Computed values

Task: estimate the HSE06 on r2SCAN geometries result for Zn2SnO4 (P4122) with 25% of the Sn sites occupied by W (3.1×10²¹ cm⁻³) (periodic dopants in charge state q = 0, undoped lattice parameters from r2SCAN, w/o SOC) (remark: not checked against measurements).
Answer: ε̄_d(maj) − E_V of the W d level in the conduction band, majority spin 5.01 eV, minimum energy of the spin-majority W d level in the CB, measured from the valence band maximum 4.59 eV, majority-spin W d CB resonance, upper edge above E_v 5.18 eV, percent occupancy of the majority-spin W d resonant level in the conduction band 0.0 % and tungsten share of the majority-spin W d band in the conduction band 72 %